According to PBEsol, rhombohedral KLiNb2O6 (R3) (remark: doubtful) has a hole effective mass (harmonic mean over directions) of 2.351 m₀.
According to PBEsol, monoclinic HfTiTa2N4 (P2/m) has a formation enthalpy of -1.5 eV per atom.
At the r2SCAN+D3(BJ) level, a 2D sheet of tin ditelluride (SnTe2) (two stacked monolayers, same orientation, tellurium above deeper-lying tellurium) (remark: doubtful) shows a N(E) within ~0.2 eV of E_F of 0.388 states/eV per atom.
At the PBE+D3(BJ) level, a 2D sheet of MoSeTe (2L, θ = 0°, Se-over-hollow registry) (remark: doubtful) shows a VBM depth below vacuum of 4.1 eV.
According to PET-MAD-S 1.6 (machine-learned potential), ScTaAlAs (Pm) has a bulk elastic modulus of 120 GPa.
According to RPBE, LiAg3 (P63/mmc) has a N(E) within ~0.4 eV of E_F of 0.291 states/eV per atom.
At the LDA level, a 2D sheet of bismuth sulfide (Bi2S3) shows a conduction band minimum below the vacuum level of 5.6 eV.
At the LDA level, tetragonal lead bromochloride (PbBrCl) (P-42_1m) (superlattice, 2/2 stacking) shows a calculated E_g of 2.5 eV.
According to PBE, triclinic ZrTiSi2N4O2 (P1) (superlattice, 2/2 stacking) has a mean atomic volume of 15 Å³/atom.
According to LDA, tetragonal Mn2Cu2Cd2AlIn (P4mm) (superlattice, 2/2 stacking) has a N(E) within ~0.4 eV of E_F of 0.525 states/eV per atom.
At the PBE level, a sheet of WSe2 shows a VBM depth below vacuum of 5.0 eV.
According to optB88-vdW, tetragonal Co2NiPtGe2Si2 (P4mm) (superlattice, 2/2 stacking) has a magnetic moment per atom of 0.0 μB per atom.
At the r2SCAN level, Hf2GeSiO8 (I-4) shows an effective mass of electrons of 1.39 m₀.
At the PBE level, trigonal PdPtBiSn (P3m1) (superlattice, 1/1 stacking) shows a formation enthalpy of -0.4 eV per atom.
According to PBE, ZnGeAsP (P-4) (2 + 2 superlattice) has a mean atomic volume of 22 Å³/atom.
According to r2SCAN, tetragonal Bi2Zn (I4/mmm) has a N(E) within ~0.4 eV of E_F of 0.441 states/eV per atom.